Q: What does MACE-MPA-0 (machine-learned potential) give for Mg3SeTe2 (space group #44)?
A: The lowest zone-center optical phonon frequency (negative if imaginary) is 49.86 cm⁻¹.

Task: estimate the DFT (PBEsol) result for CdZnO2 (space group P3m1) (+2.4% biaxial strain in the (0001) plane, other dimensions held).
Answer: lowest zone-center optical phonon frequency (negative if imaginary) 70.73 cm⁻¹

Task: estimate the DFT (PBEsol) result for K2NbO6Ta (space group #123) (at a pressure of 2 GPa).
Answer: lowest zone-center optical phonon frequency (negative if imaginary) -149.0 cm⁻¹ and ε_∞ (isotropic average) 5.960

Task: estimate the PET-OMat-S (machine-learned potential) result for Al3As2Ga3P4 (space group #25).
Answer: lowest zone-center optical phonon frequency (negative if imaginary) 60.26 cm⁻¹